DFT results

## CsRbPdIBr5 (space group Imm2)
rev-vdW-DF2 results
remark: doubtful: the gap is so narrow that the bands may be crossed or inverted
calculated band gap: 0.07 eV